DFT results

Ta₂O₅ (tantalum pentoxide) in Pmmn (pressurized to 10 GPa) was studied in HSE, where its a-axis lattice constant equals 3.783 Å, its unit cell dimension b equals 12.85 Å, its unit-cell parameter c equals 3.812 Å, its ρ equals 7.923 g cm⁻³, its average nearest-neighbor distance equals 1.906 Å and its shortest Ta nearest-neighbour distance equals 1.875 Å. Experiment gives Ta2O5 (phase not stated) at ambient pressure a density of 8.2 g/cm³ (printed as specific gravity).
SrIrGe₂ in R-3m (with the lattice vectors of SrNiGe₂) was studied in WC, where its density of states within about 0.2 eV of the Fermi energy equals 0.472 states/eV per atom and its average Fermi velocity equals 4.770 10⁵ m/s.